Simulation summary

With r2SCAN, we obtain for Al7 Au2 Ba3 (R3̄m) a L* value of 81, an a* (CIELAB colour) of 1, a b* value of 1 and a colour coordinate C* (CIELAB) of 1.
With r2SCAN, we obtain for Al4 Mo2 Zr1 (I4/mmm) a L* value of 75, an a* (CIELAB colour) of 1, a b* value of 6 and a colour coordinate C* (CIELAB) of 6.
Calculations on C4 Mg1 Sc3 (Immm) with r2SCAN yield a L* value of 71, an a* (CIELAB colour) of -3, a b* value of 8 and a colour coordinate C* (CIELAB) of 9.
With r2SCAN, we obtain for Ag5Zn2In2 (P-1) a L* value of 91, an a* (CIELAB colour) of 0.00, a b* value of 1 and a colour coordinate C* (CIELAB) of 1.
Calculations on Au1 Sn1 Y1 (P6₃mc) with r2SCAN yield a L* value of 80, an a* (CIELAB colour) of -2, a b* value of 1 and a colour coordinate C* (CIELAB) of 2.
With r2SCAN, we obtain for Ca1 Pd2 Sn2 (P4/nmm) a L* value of 86, an a* (CIELAB colour) of -2, a b* value of 19 and a colour coordinate C* (CIELAB) of 19.
Calculations on Bi1 Ca2 Sb1 (R3m) with r2SCAN+rVV10 yield a L* value of 70, an a* (CIELAB colour) of -1, a b* value of 1 and a colour coordinate C* (CIELAB) of 1.
With r2SCAN, we obtain for Co4 Zn1 Zr1 (F4̄3m) a L* value of 80, an a* (CIELAB colour) of 1, a b* value of 3 and a colour coordinate C* (CIELAB) of 3.
With r2SCAN, we obtain for Sn1 Sr1 (Cmcm) a L* value of 73, an a* (CIELAB colour) of 3, a b* value of -1 and a colour coordinate C* (CIELAB) of 3.
Calculations on Li2 Pa1 Pd5 (I4/mmm) with r2SCAN yield a L* value of 76, an a* (CIELAB colour) of -1, a b* value of -1 and a colour coordinate C* (CIELAB) of 1.
With r2SCAN, we obtain for Cu2 Ni1 P1 (R3m) a L* value of 77, an a* (CIELAB colour) of 5, a b* value of 7 and a colour coordinate C* (CIELAB) of 9.
Calculations on B1 Te5 Y6 (C2/m) with r2SCAN+rVV10 yield a L* value of 56, an a* (CIELAB colour) of 8, a b* value of -4 and a colour coordinate C* (CIELAB) of 8.
With r2SCAN, we obtain for La1 O1 Rh1 Sb1 (P4/nmm) a L* value of 70, an a* (CIELAB colour) of -2, a b* value of 7 and a colour coordinate C* (CIELAB) of 7.
With r2SCAN, we obtain for C5 F1 Ti6 (C2/m) a L* value of 67, an a* (CIELAB colour) of 3, a b* value of -5 and a colour coordinate C* (CIELAB) of 6.
With r2SCAN, we obtain for Ni1 Sc1 (Pm3̄m) a L* value of 64, an a* (CIELAB colour) of 7, a b* value of -4 and a colour coordinate C* (CIELAB) of 8.
With r2SCAN, we obtain for Cu1 La1 Mg11 (C2/m) a L* value of 89, an a* (CIELAB colour) of 2, a b* value of 2 and a colour coordinate C* (CIELAB) of 3.